Within rev-vdW-DF2, SiH$_{2}$Cl adsorbed on Si-terminated MnP-structured RhSi(011) (b < a < c) precovered with 10.1 F nm⁻² (cell cross-section 1.58 nm^2) (remark: the surface itself rearranges; an adsorbed state may be short-lived; the layer has a lower arrangement that the search missed; may include a further rebuilding of the surface) is found to have a shortest bond from adsorbate Si to surface Rh of 2.31 Å, a shortest bond from adsorbate H to surface Rh of 1.65 Å, a longest Si-H bond length within the adsorbate of 1.77 Å and a Si-Cl bond length within the adsorbate of 2.04 Å.